Computed values

h-BN in P63/mmc, C on B's site next to a vacancy of B, at the measured lattice, charge -1, Cs symmetry by DFT (r2SCAN) → bond length C-N (the shortest at the defect) 1.272 Å, net spin moment 1 μB
sinoite (disilicon dinitride oxide), F_O-P_Si associate, charge -1, spin 1/2, about C1 symmetry, nucleus: F with 1 Si at 1.59 Å, part of the defect, 3.33 Å from the atom with the most spin by PBEsol on HSE06 geometries (remark: this charge is never the stable one) → net spin on the atom (in its Voronoi cell) 0.000 electrons
IGZO in P2/m, Li_Zn-Li_Zn associate, Ga and Zn ordered in rows, charge -1, spin 1/2, about Cs symmetry, nucleus: Ga with 4 O at 1.84 to 1.86 Å, 2.64 Å from the atom with the most spin by PBEsol on HSE06 geometries → quadrupole coupling eQVzz/h of ⁶⁹Ga -10.8 MHz, net spin on the atom (in its Voronoi cell) -0.003 electrons
amorphous In-Ga-Zn oxide (In:Ga:Zn = 5:1:6), O atom (neighbours Zn at 1.90 Å (which has 3 O), Zn at 1.95 Å (4 O), Zn at 1.98 Å (4 O), Zn at 2.09 Å (4 O); 2.61 Å from the defect) at an O vacancy (charge +2; the missing O was bonded to 2 In and 2 Zn; nearest metals Zn at 2.1 Å, In at 2.2 Å, In at 2.6 Å, Zn at 2.8 Å and Zn at 3.1 Å), 1 eV broadening, energy scale calibrated to ZnO's measured peak by LAK with a full core hole on r2SCAN geometries (remark: such values missed their lab check; a learned potential made the glass) → onset of the O K-edge absorption (where the cross-section reaches 0.25 Mb) 532.05 eV, centroid of the O K-edge absorption (over 528 to 548 eV) 538.36 eV, peak energy of the O K-edge absorption (1st of 3 peaks) 534.9 eV, peak energy of the O K-edge absorption (2nd of 3 peaks) 538.9 eV, peak energy of the O K-edge absorption (3rd of 3 peaks) 546.6 eV
bilayer of H-MoSTe (Te-Mo-S from the bottom) on MoSe2 sliding from AbA BcB to AbA CaC stacking, bottom-up stacking notation, uppercase anions, strained into a commensurate 1×1 cell by r2SCAN+rVV10 (remark: not checked against measurements) → lattice constant 3.325 Å, biaxial strain of the MoSe2 layer 0.69 %, biaxial strain of the H-MoSTe (Te-Mo-S from the bottom) layer -0.73 %, magnitude of the electrostatic potential step across a lone H-MoSTe layer on this lattice 1.536 V, change in the electrostatic potential step (vacuum above minus below) 71.9 mV, switchable 2D polarization (half the magnitude of the change in the vertical dipole per area) 0.318 pC/m
Ni2Al3 in P-3m1, Y diffusion via vacancies, replacing aluminum, with an aluminum-site vacancy as its partner by optB86b-vdW on r2SCAN geometries (remark: not checked against measurements; the host rearranges differently round the pair and the lone vacancy) → solute-vacancy binding energy (positive if they attract) 1.98 eV
rupture of the Si–O linkage of Si(C2H5)(CH3)2–OSiH3 by aqueous HF, as a cluster model of a silylated oxide or low-k film, 3 additional explicit waters, etchant concentration 1 mol/L, associative mechanism, alternative to the lowest-energy path located by ωB97M-V/SMD//B3LYP-D4 (remark: this method missed its lab check) → Gibbs energy barrier at 25 °C (largest rise from the reactants or any minimum reached first) 110.5 kJ/mol
pristine Mo(110), C atom (bonded to 3 H and Pt, and to Mo of the surface; one of 2 alike) of intact adsorbed Pt(MeCp)Me3, 0.89 nm⁻² coverage by r2SCAN+rVV10 (remark: partly dissociated, with a bond stretched by over 18%) → shortest bond length C-H 1.09 Å, longest bond length C-H 1.15 Å, bond length C-Pt 2.11 Å, bond length C-Mo (to the surface) 2.50 Å, height above the adsorbate-free surface's top heavy atom 2.6 Å
H diffusion along the coincidence interface of Ir(111) with Al-terminated α-Al2O3(0001), matched at 3:1 surface cells, rotated by 30°, Al2O3 strained by -1.1% and -1.1% by RPBE (remark: the same calculation in r2SCAN missed its lab check; an idealized interface; the cell's two interfaces act on each other across the thin layer) → migration barrier of the interstitial H (along [-101]) 0.32 eV, migration barrier of the interstitial H (along [1-21]) 0.32 eV
monoclinic gallium(III) oxide, Li_Ga-V_O associate, charge +2, spin 1, on the Ga site with 4 O at a mean 1.84 Å and the O site with 3 Ga at a mean 1.91 Å, about Cs symmetry, nucleus: Ga with 4 O at 1.83 to 1.87 Å, 3.31 Å from the atom with the most spin, mean of 2 alike by DD-PBE0 on HSE06 geometries → quadrupole coupling eQVzz/h of ⁶⁹Ga 18.0 MHz, net spin on the atom (in its Voronoi cell) -0.002 electrons
HF-mediated Ti–O bond scission in the TiO2 model cluster Ti(OH)3-OTi(OH)3 in water, with 2 extra explicit water molecules and 1 M etchant, route where the new group first attaches to the metal by r2SCAN-D4/SMD//B3LYP-D4 (remark: this method missed its lab check; the change with temperature is unreliable; the metal has fewer neighbors than in many solids, so may react far more easily than its film; the metal may hold too few waters; ωB97M-V's barriers on metals are below measured ones; forms with a further bridge, which can be much lower, were left out) → log10 of the Eyring rate per bond in s⁻¹ (80 °C, 1 mol/L of etchant) 4.1
amorphous Ga-Zn-O with Ga:Zn = 1:2, Zn atom (bonded to 4 O; 3.82 Å from the defect) at an O vacancy (charge 0; the missing O was bonded to 2 Ga and 2 Zn; nearest metals Ga at 1.5 Å, Zn at 1.5 Å, Ga at 1.9 Å, Zn at 2.9 Å and Ga at 3.5 Å) by DFT (r2SCAN) (remark: not checked against measurements; a learned potential made the glass; with the core hole its sign may differ) → initial-state Zn 1s binding-energy shift (relative to its element's mean in the defect-free film) 0.00 eV, initial-state Zn 1s binding-energy shift (relative to the same atom without the defect) -0.12 eV
cubic cerium dioxide, Be_Ce center by DD-RSH-CAM (remark: r2SCAN misplaces the host's 4f levels) → transition level above valence band (+2/-2) 2.17 eV, transition level below conduction band (+2/-2) 2.96 eV
(111)-oriented CoSi2 with a bare surface ending in the atomic planes Si, Co, Si, surface Co atom (bonded to 7 Si, and to Cl of the adsorbate; 0.4 Å below the adsorbate-free surface's top heavy atom) beside intact adsorbed WOCl4, 0.91 nm⁻² coverage by PBEsol ΔSCF on r2SCAN+rVV10 geometries (remark: its lab check passed, but had no case like this; partly dissociated, with a bond stretched by over 18%; its calibration, in a metal, may not carry over; at best metastable, as a reacted form is lower) → core-level Co 2p3/2 binding energy (from the Fermi level, calibrated to one measured line) 778.34 eV
amorphous-phase HfOF2, reaction Hf* + F* + Zn(C2H5)2(g) → Hf(C2H5)* + ZnF(C2H5)(g) at a top Hf atom (originally bonded to 6 F), 1.39 nm² slab cell by rev-vdW-DF2//r2SCAN+rVV10 (remark: not checked against measurements; a state may be metastable; one site of one small amorphous model) → reaction energy of the ligand's uptake 1.09 eV
hydroxylated α-cristobalite SiO2(101) (single silanols, 4.9 OH/nm²), C atom (in C8H19HfN2O2; bonded to 3 H and C; C-C 1.53 Å; one of 2 alike) of the adsorbed product of the step O-Hf(NEtMe)3* + AcOH → O-Hf(NEtMe)2(OAc)* + HNEtMe (earlier: Hf(NEtMe)4 binds at O-H and loses NEtMe as HNEtMe), 0.61 nm⁻² coverage by r2SCAN ΔSCF on r2SCAN+rVV10 geometries (remark: not checked against measurements; the product may have lower forms) → core-level C 1s binding-energy shift (relative to C bonded to 3 H and C in gaseous AcOH) -1.89 eV, initial-state part of the C 1s shift (relative to C bonded to 3 H and C in gaseous AcOH) -0.75 eV, final-state (screening) part of the C 1s shift (relative to C bonded to 3 H and C in gaseous AcOH) -1.14 eV
amorphous In-Ga-Zn oxide (In:Ga:Zn = 2:1:3), O atom (bonded to 2 In and 1 Zn; 3.19 Å from the defect) at interstitial H (charge -1; as H on metal; nearest metals Ga at 1.6 Å, In at 1.9 Å, Zn at 2.7 Å, Zn at 3.0 Å and Ga at 3.2 Å) by DFT (r2SCAN) (remark: not checked against measurements; a learned potential made the glass; usually not the lowest form at this charge; without the cell's charged background, about 0.2 eV higher per unit of positive charge; with the core hole its sign may differ) → initial-state O 1s binding-energy shift (relative to its element's mean in the defect-free film) -0.51 eV, initial-state O 1s binding-energy shift (relative to the same atom without the defect) -0.13 eV
the second transition state in the aqueous cleavage of the Sn-O bond of Sn(OH)3-OSn(OH)2CH3 (a cluster model of a tin-oxo resist) by H2O2 (keeping its O-O bond), 3 further explicit waters, etchant at 1 mol/L, a path on which the metal first binds the new group; at this point: H transfer by ωB97M-V/SMD//B3LYP-D4 → Sn-O Wiberg bond order (bond to the leaving group) 0.38, intrinsic atomic orbital charge on the central Sn 1.93 e, intrinsic atomic orbital charge on the leaving O -0.86 e
4H-silicon carbide, Rh_i center, 4H polytype, charge +2, spin 1/2, about Cs symmetry, nucleus: C with 4 Si at 1.86 to 2.01 Å and 1 Rh at 2.22 Å, 2.22 Å from the atom with the most spin by PBEsol on HSE06 geometries → isotropic ¹³C hyperfine coupling a 37.8 MHz, axial ¹³C hyperfine coupling b (A∥ = a + 2b) 6.75 MHz, net spin on the atom (in its Voronoi cell) 0.072 electrons
the reaction N2H4* → NH2NH* + H* on Ru(0001) precovered with 2.0 tmm per nm², 1.02 nm² cell, tmm: trimethylenemethane by harmonic transition-state theory on rev-vdW-DF2 (remark: this method missed its lab check on clean surfaces' barriers; any barrier to entering the layer is left out) → log10 of the reaction probability per collision from the gas (300 °C, if the layer doesn't block it) 0.0
zinc on the hafnium site near the interface of a-HfO2 on a-InGa3Zn2O8, within a-HfO2, 0.9 Å beyond interface 2, first shell of 6 O by TASK (remark: one site in one model; the glass itself may hold the carrier; involves a charge at which the stack's own anions bond to each other; the same calculation in HSE06 missed its lab check) → transition level above valence band of amorphous InGa3Zn2O8 (0/-2) 0.62 eV
the reaction HCHO* → CH2* + O* on Al-terminated NiAl(100) by optB88-vdW//rev-vdW-DF2 (remark: the same calculation in rev-vdW-DF2 missed its lab check) → activation barrier from the adsorbed reactant 0.64 eV, energy of the transition state relative to the gas-phase reactant -2.17 eV
amorphous SiO2 with one added Ti atom, EF = E_CBM − Eg/2 by PBEsol on r2SCAN geometries (remark: not checked against measurements; a learned potential made the glass) → most stable charge state 1 e
wurtzite AlN in P63mc, O on N's site next to Si on Al's site, charge -1, spin 1/2, about Cs symmetry, nucleus: Al with 4 N at 1.87 to 1.91 Å, 5.13 Å from the atom with the most spin, mean of 2 alike by hybrid DFT (HSE06) (remark: the isotropic part lacks core polarization) → isotropic ²⁷Al hyperfine coupling a 19.5 MHz, axial ²⁷Al hyperfine coupling b (A∥ = a + 2b) 0.87 MHz
RhCl(CO)2 adsorbed on Si-terminated MnP-type RhSi(011) (axes b < a < c) precovered with 7.6 I per nm², 1.58 nm² cell by rev-vdW-DF2 (remark: this method missed its lab check on clean surfaces) → adsorption energy (negative if bound) -1.31 eV
interstitial H near the interface of SiO2 on relaxed Si0.25Ge0.75(001), 0.6-Å depth in Si0.25Ge0.75 relative to interface 2, 2 Si first neighbours at q = +1 versus 1 at q = -1 by TASK (remark: one site in one model; one charge is only metastable; its rebonding leaves an atom further out short of a bond; the same calculation in HSE06 missed its lab check) → transition level above valence band of Si0.25Ge0.75 (0/-1) -0.15 eV
amorphous mixed oxide of indium, gallium and zinc in the atomic proportions 3:1:1, Ga atom (with a share of the trapped electrons; neighbours O at 1.92, 1.94 and 2.04 Å; nearest metal In at 2.76 Å; 1.43 Å from the defect) at an O vacancy with one H 2.8 Å away (charge -1; as H on metal; the missing O was bonded to 3 In and 1 Ga; the metals nearest to the vacant site are Ga at 1.4 Å, In at 2.0 Å, In at 2.5 Å, In at 3.6 Å and Ga at 3.9 Å) by DFT (r2SCAN) (remark: not checked against measurements; a learned potential made the glass; metals trap two of the electrons, and in HSE06 such forms are almost never as stable as charge +1; without the cell's charged background, about 0.2 eV higher per unit of positive charge; with the core hole its sign may differ) → initial-state Ga 1s binding-energy shift (relative to its element's mean in the defect-free film) 0.54 eV, initial-state Ga 1s binding-energy shift (relative to the same atom without the defect) 0.03 eV
reaction Cu(dmap)2* → Cu(CH3N(CH3)CH2C(CH3)O)(dmap)* + H* on Al/Cu-terminated θ-CuAl2(101), dmap: 1-dimethylamino-2-propoxide by optB88-vdW//rev-vdW-DF2 (remark: this method puts whole depositions too far uphill; a bond is so stretched that an adsorbate may be little more than its pieces) → reaction energy (each species adsorbed separately) 0.65 eV
pristine Co(0001), C atom (bonded to 3 H and Pt; one of 3 alike) of intact adsorbed Pt(MeCp)Me3, 1.19 nm⁻² coverage by r2SCAN ΔSCF on r2SCAN+rVV10 geometries (remark: its lab check passed, but had no case like this; at best metastable, as a reacted form is lower; the hole is probably overscreened in this small cell; a charge-transfer final state, so the main line may lie higher) → core-level C 1s binding energy (from the Fermi level, calibrated to one measured line) 284.33 eV
SnSSe/SnS2 heterobilayer (top/bottom) in AbC/BaC stacking, upper layer S-Sn-Se bottom to top, bottom-up stacking notation, uppercase anions, strained into a commensurate 1×1 cell by r2SCAN+rVV10 (remark: not checked against measurements) → energy relative to AbC AcB stacking -3.09 meV per unit cell, interlayer spacing between the facing atomic planes 3.027 Å, electrostatic potential step (vacuum above minus below) 289.6 mV, interlayer shear mode of rigid layers 18.7 cm-1, interlayer breathing mode of rigid layers 30.6 cm-1, electron transfer from the lower layer to the upper 0.53 ×10¹² cm⁻²
zinc-blende SiGe, B_Si-O_i associate, an ordered alloy, charge -1, C1 but nearly Cs symmetry, local vibrational mode: the 2nd highest of 6, mainly a stretch of Ge-B by DFT (r2SCAN) (remark: the structure may be metastable in r2SCAN) → share of the mode's kinetic energy (on the defect's B) 0.91, share of the mode's kinetic energy (on a Ge 1.81 Å from the defect's O) 0.06, angle of the motion from a ⟨100⟩ direction (for the defect's B) 25 degrees
I adsorbed on clean Rh(111), coverage 8.0 nm⁻², reaction 1/2 I2(g) → I(surface), 0.75 nm² slab cell by r2SCAN+rVV10 (remark: this method missed its lab check; r2SCAN+rVV10's magnetism here may be an artefact) → mean reaction energy (from zero up to this coverage) -1.64 eV, mean reaction energy (from 5.4 per nm² up to this coverage) -0.02 eV